{"compound": "ordered Hg₀.₂₅Zn₀.₇₅S₀.₇₅Se₀.₂₅", "space_group": "R3m, #160", "method": "r²SCAN", "energy of formation [eV per atom]": -0.75}